First-principles data

non-polar orthorhombic (Pbcn) HfO2 with Zr on 50% of the cation sites, with the dopants filling adjacent cation planes in turn, normal to the polar phase's a axis, σ = 0, Hf16Zr16O64 supercell; HSE06 on r²SCAN+rVV10 geometries (remark: not checked against measurements); E − E_Pca2_1: 19.2 meV per formula unit
Ga vacancy with added 2 H near the interface of amorphous SiO2 on amorphous InGaZnO4, d_int = 2.6 Å (in a-InGaZnO4, from interface #1); HSE06 hybrid DFT (remark: one site in one model; not checked against measurements); binding energy of 2 H relative to free atoms (positive = bound), in charge state 0 before and after: 8.90 eV
PtScZn (Cmcm, orthorhombic), crystal structure from r2SCAN, cell edges a, c, b in order of increasing length; r²SCAN + Boltzmann transport with a constant mean free path (remark: this method missed its lab check; the bands' parts of the mean Hall coefficient nearly cancel, so unequal scattering could change even its sign); 295 K Hall concentration (unsigned, from the mean Hall coefficient): 27.9 ×10²² cm⁻³; Hall-effect mobility at 295 K per nm of carrier mean free path: 0.168 cm² V⁻¹ s⁻¹
amorphous InGaZnO4 (cooled at 3 K/ps), Zn atom (bonded to 4 O at 1.85 to 2.08 Å), defect-free, quenched sample 5; r²SCAN with semicore states (remark: such values missed their lab check; a learned potential made the glass); QCC C_Q for Zn-67: -27.4 MHz